otherwise clean Si(001)-2×1, reaction GeH2* → Ge* + H2(g) (elimination from an adsorbed fragment; the group's H leaves with one of its own H atoms) bridging neighbouring atoms of two dimers in one row (Si and Si), 2.36 nm² cell by r2SCAN+rVV10 (remark: a state with two lone dangling bonds may have a lower, spin-polarized form) -> ΔZPE of reaction (to separated products) -0.13 eV